| compound | system | method | remark | charge-transition level (+2/-1) above the valence band edge of bixbyite In2O3 [eV] |
|---|---|---|---|---|
| an O vacancy with added N near the interface of amorphous Al2O3 on bixbyite In2O3(001) | 0.1 Å into the amorphous Al2O3 from interface 1 | HSE06 | one site in one model; includes a wider rearrangement of the stack; this method missed its lab check | 2.31 |